DFT results

With HSE06, we obtain for substitutional Sn_Si near the interface of SiO2 on a Si3N4 substrate (a-SiO2 side, 1.2 Å from interface 2, local coordination 1 N + 3 O) (remark: one site in one model; this method missed its lab check; includes rebonding) an energy of the vertical -1 → -2 charge transition level measured from the valence band edge of amorphous Si3N4 of 4.35 eV, a structural relaxation energy after vertical charging, q = -1 to q = -2 of 1.52 eV, an energy of the vertical -2 → -1 charge transition level measured from the valence band edge of amorphous Si3N4 of 1.11 eV, a structural relaxation energy after vertical charging, q = -2 to q = -1 of 1.72 eV and a configuration coordinate displacement ΔQ for the -1/-2 transition of 5.5 amu^½ Å.